First-principles data

crystal; space group; functional; remark; result
RaTl2Po2; R-3m; HSE06; -; "computed least direct gap 1.99 eV; computed band gap with spin-orbit coupling 1.00 eV; computed least direct gap with spin-orbit coupling 1.11 eV"
NaCuNpCl6; P-31c; r2SCAN+U+rVV10; -; energy of formation -1.79 eV/atom
RbKReF6; P-31c; HSE06; -; computed band gap 4.12 eV
Ag3Au4Ga2; C2/m; r2SCAN; -; "electrons per atom (filled shells, Ag 4d) 9.8; band centre from the Fermi level (filled shells, Ag 4d) -4.78 eV; electrons per atom (filled shells, Au 5d) 9.7; band centre from the Fermi level (filled shells, Au 5d) -4.78 eV; electrons per atom (filled shells, Ga 4s) 1.4; band centre from the Fermi level (filled shells, Ga 4s) -6.74 eV"
BaGaAl; Cm; r2SCAN; -; "permittivity at 633 nm (ε1) 5.3; permittivity at 633 nm (ε2) 16"
MgCd2Cl6; C2/m; r2SCAN+rVV10; -; "hole mass (at 15° from a) 1.4 m_e; hole mass (at 15° from the normal to the ab plane) 2.9 m_e; hole mass (along b) 3.1 m_e"
Eu(HF2)2; Fddd; r2SCAN; -; "electrons per atom (filled shells, F 2p) 5.0; band centre from the valence band top (filled shells, F 2p) -8.08 eV"
C12H8N4O14Pr2; C2/c; HSE06; 4f levels left out; computed band gap 4.54 eV
K3TlIn2I6; C2/m; r2SCAN+rVV10; -; "energy above hull 34 meV/atom; cohesive energy 2.70 eV/atom; density 4.28 g/cm³; formation energy with spin-orbit coupling -1.080 eV/atom"
Sr3ZnGe3; C2/m; r2SCAN; -; "mean Bader charge (Sr) 1.32 e; mean Bader charge (Zn) -0.14 e; mean Bader charge (Ge) -1.27 e"
HfV6Sn6; P6/mmm; r2SCAN; -; "shear modulus 85.4 GPa; Young's modulus 205 GPa; Poisson ratio 0.20; density 8.41 g/cm³; hydrostatic bulk modulus 113 GPa; universal anisotropy index 0.05"
yttrium fluoride (YF3); P63/m; r2SCAN shifted to the HSE06 gap; -; "onset of direct absorption at 1 per μm 10.77 eV; computed onset above band gap 0.34 eV; onset of direct absorption at 10 per μm 10.92 eV; direct absorption at 589 nm 0.00 per μm; efficiency of an ideal solar cell 0.5 μm thick by direct absorption 0.0 %"